First-principles data

r2SCAN run on tetragonal Au₂CuZn (space group I4̄m2, tetragonal) finished: DOS(E_F) (with SOC) = 0.29 per eV per atom
r2SCAN run on Ir2HfSn (space group P63/mmc) finished: DOS(E_F) (with SOC) = 0.58 per eV per atom
r2SCAN run on rhombohedral CaO₈Pu₃Rb₄ (space group R3̄m, rhombohedral) finished: DOS(E_F) (with SOC) = 0.52 per eV per atom
r2SCAN run on cubic AlOsRuTa (space group F4̄3m, cubic) finished: DOS(E_F) (with SOC) = 0.019 per eV per atom, cohesive energy per atom with spin-orbit coupling (SOC) = 7.00 eV/atom
r2SCAN run on hexagonal BaSn₅ (space group P6/mmm, hexagonal) finished: DOS(E_F) (with SOC) = 0.48 per eV per atom
r2SCAN run on orthorhombic Co₂IrZr₂ (space group Immm, orthorhombic) finished: DOS(E_F) (with SOC) = 0.79 per eV per atom, cohesive energy per atom with spin-orbit coupling (SOC) = 5.76 eV/atom
r2SCAN run on orthorhombic Fe₂Ir₃Ni (space group Cmmm, orthorhombic) finished: DOS(E_F) (with SOC) = 0.57 per eV per atom, cohesive energy per atom with spin-orbit coupling (SOC) = 5.59 eV/atom
r2SCAN run on orthorhombic Ca₄FeSn₈ (space group Pmm2, orthorhombic) finished: DOS(E_F) (with SOC) = 0.55 per eV per atom
r2SCAN run on monoclinic CuKPaS₄ (space group P2₁/m, monoclinic) finished: DOS(E_F) (with SOC) = 0.12 per eV per atom
r2SCAN run on La4PdAu (space group P4/mcc) finished: DOS(E_F) (with SOC) = 0.67 per eV per atom
r2SCAN+rVV10 run on orthorhombic Sb₃SeY₄ (space group Cmmm, orthorhombic) finished: DOS(E_F) (with SOC) = 0.23 per eV per atom
r2SCAN run on Sr2Au7Zn (space group P-4m2) finished: DOS(E_F) (with SOC) = 0.48 per eV per atom